With HSE, we obtain for migration of the F interstitial in cubic diamond (C) (path: the lowest for long-range travel, charge +1) (remark: a change of spin could lower the barrier; the same calculation in r2SCAN missed its lab check) a migration volume (positive if pressure raises the barrier) of 1.6 Å3, a minimum ∂Em/∂ε_biax over orientations, (001) plane, tensile strain positive of -169 meV/%, a rate of change of the diffusion barrier with equibiaxial tensile strain in the (001) plane, highest value over orientations of 92 meV/%, a (∂Em/∂ε)_min over orientations, uniaxial stress along [110], tension positive of -97 meV/% and a max. dE_m/dε over orientations (uniaxial stress ∥ [110], tensile ε > 0) of 188 meV/%. With HSE, we obtain for Ge migration by the interstitial mechanism in zinc-blende InP in F-43m (path: the lowest for long-range travel, charge +2) (remark: the same calculation in r2SCAN missed its lab check) a migration volume (positive if pressure raises the barrier) of 3.3 Å3, a dE_m/dε for in-plane biaxial strain, (001) plane (ε > 0 in tension) of -13 meV/%, a (∂Em/∂ε)_min over orientations, uniaxial stress along [110], tension positive of -32 meV/% and a max. dE_m/dε over orientations (uniaxial stress ∥ [110], tensile ε > 0) of 19 meV/%. Calculations on migration of the H interstitial in 4H-SiC (path: the lowest for long-range travel within one plane, charge -1) with GGA-PBEsol (remark: a rival form or path lies close; not checked against measurements) yield a migration volume (positive if pressure raises the barrier) of 2.2 Å3, a dE_m/dε for in-plane biaxial strain, (001) plane (ε > 0 in tension) of -40 meV/%, a (∂Em/∂ε)_min over orientations, uniaxial stress along [100], tension positive of -34 meV/% and a max. dE_m/dε over orientations (uniaxial stress ∥ [100], tensile ε > 0) of -6 meV/%. Calculations on diffusion of the Sn_{In}-V_{In} complex in c-In2O3 (path: the lowest for long-range travel, charge -2) with HSE (remark: a rival form or path lies close; not checked against measurements) yield a migration volume (positive if pressure raises the barrier) of 2.0 Å3, a minimum ∂Em/∂ε_biax over orientations, (001) plane, tensile strain positive of -137 meV/%, a rate of change of the diffusion barrier with equibiaxial tensile strain in the (001) plane, highest value over orientations of 89 meV/%, a (∂Em/∂ε)_min over orientations, uniaxial stress along [110], tension positive of -47 meV/% and a max. dE_m/dε over orientations (uniaxial stress ∥ [110], tensile ε > 0) of 73 meV/%. Calculations on diffusion of the C_{O}-V_{O} complex in monoclinic Ga2O3 (path: the lowest for long-range travel along one line, charge 0) with GGA-PBEsol (remark: a rival form or path lies close; not checked against measurements) yield a migration volume (positive if pressure raises the barrier) of -9.7 Å3, a dE_m/dε for in-plane biaxial strain, (001) plane (ε > 0 in tension) of 330 meV/% and a strain sensitivity of the diffusion (migration) barrier, ∂Em/∂ε, uniaxial stress along [100], tension positive of 273 meV/%. Calculations on migration of the As interstitial in aluminum nitride AlN (path: the lowest for long-range travel, charge -1) with r²SCAN (remark: a rival form or path lies close; not checked against measurements) yield a migration volume (positive if pressure raises the barrier) of 0.9 Å3, a dE_m/dε for in-plane biaxial strain, (001) plane (ε > 0 in tension) of -75 meV/%, a (∂Em/∂ε)_min over orientations, uniaxial stress along [100], tension positive of -79 meV/% and a max. dE_m/dε over orientations (uniaxial stress ∥ [100], tensile ε > 0) of 78 meV/%. Calculations on B migration by the interstitial mechanism in Ta in Im-3m (path: the lowest for long-range travel) with r²SCAN (remark: the same calculation in PBEsol missed its lab check) yield a migration volume (positive if pressure raises the barrier) of 0.0 Å3, a minimum ∂Em/∂ε_biax over orientations, (110) plane, tensile strain positive of -41 meV/%, a rate of change of the diffusion barrier with equibiaxial tensile strain in the (110) plane, highest value over orientations of 82 meV/%, a (∂Em/∂ε)_min over orientations, uniaxial stress along [100], tension positive of -55 meV/% and a max. dE_m/dε over orientations (uniaxial stress ∥ [100], tensile ε > 0) of 110 meV/%. Calculations on B migration by the interstitial mechanism in Al in Fm-3m (path: the lowest for long-range travel) with RPBE (remark: the same calculation in PBEsol missed its lab check) yield a migration volume (positive if pressure raises the barrier) of 4.8 Å3, a minimum ∂Em/∂ε_biax over orientations, (111) plane, tensile strain positive of -86 meV/%, a rate of change of the diffusion barrier with equibiaxial tensile strain in the (111) plane, highest value over orientations of 37 meV/%, a (∂Em/∂ε)_min over orientations, uniaxial stress along [100], tension positive of -42 meV/% and a max. dE_m/dε over orientations (uniaxial stress ∥ [100], tensile ε > 0) of 64 meV/%.